Simulation summary

In2AlN3 (space group P3m1)
functional: PBEsol on HSE06 bands with spin–orbit coupling
electron mobility at 300 K (mean over directions): 1845 cm²/(V s)
electron mobility at 300 K (in the basal plane): 1793 cm²/(V s)
electron mobility at 300 K (along c): 1948 cm²/(V s)
electron mobility at 300 K (along the stress): 1948 cm²/(V s)
electron mobility at 300 K (across the stress, on average): 1793 cm²/(V s)
hole mobility at 300 K (mean over directions): 58.76 cm²/(V s)

NiCu2Zn (space group P4/mmm)
functional: vdW-DF-C09
density of states within about 0.2 eV of the Fermi level: 0.276 states/eV per atom